With r²SCAN, we obtain for PdCuSn4 (P4/mmm) (+1.5% uniaxial strain along [001]) a mean atomic volume of 22.5 Å3/atom.
Calculations on trigonal MoS6SnTa (P3m1) with r²SCAN+rVV10 yield a mean atomic volume of 20.1 Å3/atom.
With r²SCAN, we obtain for tetragonal GeO3Ti (I4/m) a mean atomic volume of 14.0 Å3/atom.
With HSE, we obtain for monoclinic ordered SrTe0.8Se0.2 (C2/m) a mean atomic volume of 36.2 Å3/atom.
With r²SCAN, we obtain for cubic HfOS (P213) (under uniaxial strain of -3% in the [001] direction) a mean atomic volume of 15.1 Å3/atom.
With GGA-PBEsol, we obtain for hexagonal Cu5Ta (P-62m) (under uniaxial strain of +3% in the [0001] direction) a mean atomic volume of 12.7 Å3/atom.
With HSE, we obtain for Li2AlBSe4 (I-4) a mean atomic volume of 20.4 Å3/atom.
With DFT-LDA, we obtain for SnTiBr6 (Fm-3m) a mean atomic volume of 37.9 Å3/atom.